Calculated properties

formula  case  functional  remark  initial-state O 1s binding energy relative to the average for oxygen in the defect-free film [eV]  O 1s binding energy shift without final-state effects, relative to the same atom in the absence of the defect [eV]
amorphous InGaZnO4  O atom (bonded to 2 Ga and 2 Zn; to 1 Ga and 2 Zn without the defect; 2.97 Å from the defect) at interstitial H (charge -1; as H on metal; nearest metals Zn at 1.7 Å, Zn at 1.8 Å, Ga at 3.0 Å, Ga at 3.0 Å and Zn at 3.2 Å)  r2SCAN  not checked against measurements; a learned potential made the glass; usually not the lowest form at this charge; without the cell's charged background, about 0.2 eV higher per unit of positive charge; with the core hole its sign may differ  0.34  -0.03